Calculated properties

Within r2SCAN+D3(BJ), TiSn2S4Te2 [Cm] is found to have a calculated VBM–CBM gap of 0.00 eV.

Rb substituting for K (next to 4 K, 3 Mg and 4 Sn) in ordered K2Mg0.5Cd0.5Sn [P-6m2] (1 out of 16) was studied in HSE12s, where its calculated highest occupied to lowest unoccupied eigenvalue gap equals 0.000 eV.